[r2SCANh] Ga16 Ni1 O40 Sn6 Ti1 (space group P1): ΔHf = -1.95 eV per atom
[r2SCAN] ZnAu2O4 (space group I41/amd): volume per atom = 14.2 Å3/atom
[r2SCAN+rVV10] Ge1 Hf2 In1 Te2 (space group P6₃/mmc): calculated density = 7.90 g cm⁻³, formation energy with respect to competing phases = 81 meV/atom, cohesion energy = 4.84 eV per atom, density of states at the Fermi level = 0.36 per eV per atom
[r2SCAN] HfPt2 (space group I4/mmm): net spin moment = 0.00 μB/atom
[PBEsol] Zr3Pd2N2 (space group R-3m): net spin moment = 0.00 μB/atom
[r2SCAN] Gd1 O6 Ta1 Ti1 (space group P2₁/c), elements: metals: formation energy E_f of the most favorable swap defect between two different elements = 0.18 eV
[r2SCAN] Ge3 La1 Ni3 (space group P4/nmm), (1 0 3) facet, spin-paired calculation: E_surf = 1.04 J m⁻²
[r2SCAN] Na3 Nb4 O8 (space group P6̄m2): calculated density = 5.32 g cm⁻³, formation energy with respect to competing phases = 59 meV/atom, cohesion energy = 5.93 eV per atom, density of states at the Fermi level = 0.15 per eV per atom
[r2SCAN] ThHfTa2N6 (space group Pmc21): volume per atom = 12.3 Å3/atom
[r2SCAN+rVV10] Cs1 Hf8 N10 (space group R3̄m): volume per atom = 14.4 Å3/atom
[r2SCAN] Pt5 Si1 Ti1 (space group P4/mmm): ΔHf = -0.90 eV per atom
[r2SCAN] LaBeB3O7 (space group Pc), (010) surface: E_surf = 1.36 J m⁻²